DFT results

HSE06 predicts that CsPbSb [P63mc, hexagonal] (remark: doubtful: the step to a band edge, which was taken from another method's bands, may not hold here) has a computed band gap of 0.65 eV.
mBEEF predicts that NbMoSiC3 [P3m1, trigonal] has a computed band gap of 0.00 eV.